Computed values

At the r2SCAN level, delta-Al<sub>3</sub>Ni<sub>2</sub> (P-3m1, No. 164) (remark: not checked against measurements) shows an Al s-orbital share of the PDOS at E<sub>F</sub> of 5 %, an Al p contribution to the projected density of states at the Fermi level of 45 %, an Al d-orbital share of the PDOS at E<sub>F</sub> of 1 %, a Ni s-orbital share of the PDOS at E<sub>F</sub> of 2 %, a Ni p contribution to the projected density of states at the Fermi level of 6 % and a Ni d-orbital share of the PDOS at E<sub>F</sub> of 40 %.